Computed values

## interstitial H in amorphous In-Ga-Zn-O with an In:Ga:Zn atomic ratio of 2:1:1, 171-atom model no. 4
HISS results
remark: a learned potential made the glass; the activation energy is too high, to judge by measurements
long-range migration barrier from the lowest-energy site, charge state +1: 1.31 eV

## oxygen vacancy in amorphous In–Zn–O (In:Zn = 2:1), 168-atom model no. 2
r²SCAN results
remark: a learned potential made the glass; not checked against measurements; the highest saddle's energy is only estimated
long-range migration barrier from the lowest-energy site, charge state +2: 1.08 eV

## H interstitial in low-density amorphous InGaZnO<sub>4</sub> (4.75 g/cm³), 168-atom model no. 5
HSE06 results
remark: a learned potential made the glass; the activation energy is too high, to judge by measurements
long-range migration barrier from the lowest-energy site, charge state +1: 1.58 eV

## O vacancy in amorphous In–Ga–Zn–O with a cation ratio In:Ga:Zn of 2:1:3, averaged across samples
HISS results
remark: a learned potential made the glass; not checked against measurements
long-range migration barrier from the lowest-energy site, charge state +2: 1.58 eV

## oxygen vacancy in amorphous In–Ga–O (In:Ga = 2:1), 180-atom model no. 1
r²SCAN results
remark: a learned potential made the glass; not checked against measurements
long-range migration barrier from the lowest-energy site, charge state +2: 1.25 eV

## interstitial H in amorphous In-Ga-Zn-O with an In:Ga:Zn atomic ratio of 1:3:6, 154-atom model no. 6
r²SCAN results
remark: a learned potential made the glass; the activation energy is too high, to judge by measurements
long-range migration barrier from the lowest-energy site, charge state +1: 1.03 eV

## an O vacancy in amorphous In-Zn oxide (In:Zn = 1:3), 153-atom sample no. 4
DD-PBE0 results
remark: a learned potential made the glass; not checked against measurements
long-range migration barrier from the lowest-energy site, charge state +2: 1.20 eV

## O vacancy in amorphous In–Ga–Zn–O with a cation ratio In:Ga:Zn of 1:3:2, 168-atom model no. 5
r²SCAN results
remark: a learned potential made the glass; not checked against measurements
long-range migration barrier from the lowest-energy site, charge state +2: 1.59 eV

## oxygen vacancy in amorphous In–Zn–O (In:Zn = 5:1), averaged across samples
HSE06 (relaxed in HSE06) results
remark: a learned potential made the glass; not checked against measurements
long-range migration barrier from the lowest-energy site, charge state +2: 1.18 eV

## V_O in a-In<sub>2</sub>O<sub>3</sub>, 180-atom model no. 6
HSE06 (relaxed in HSE06) results
remark: a learned potential made the glass; not checked against measurements; the highest saddle's energy is only estimated; corrected for the glass's own relaxation
long-range migration barrier from the lowest-energy site, charge state +2: 1.12 eV

## interstitial H in amorphous In-Ga-Zn-O with an In:Ga:Zn atomic ratio of 1:2:1, 171-atom model no. 1
r²SCAN results
remark: a learned potential made the glass; the activation energy is too high, to judge by measurements
long-range migration barrier from the lowest-energy site, charge state +1: 1.42 eV

## O vacancy in amorphous In–Ga–Zn–O with a cation ratio In:Ga:Zn of 4:2:3, 168-atom model no. 3
HSE06 results
remark: a learned potential made the glass; not checked against measurements; corrected for the glass's own relaxation
long-range migration barrier from the lowest-energy site, charge state +2: 1.63 eV